GGA-PBE run on Nb2AlC MAX phase (P63/mmc), -4.5% (10-10) biaxial strain finished: near-Fermi-level density of states (DOS, window half-width ≈ 0.2 eV) = 0.373 states/eV per atom
PBEsol+SOC run on rock-salt HfC (Fm-3m), +2% biaxial strain in the (001) plane, other dimensions held finished: near-Fermi-level density of states (DOS, window half-width ≈ 0.2 eV) = 0.139 states/eV per atom, total energy per atom referenced to zero strain = 18.55 meV/atom, ⟨σ∥⟩ (tension positive) = 11.63 GPa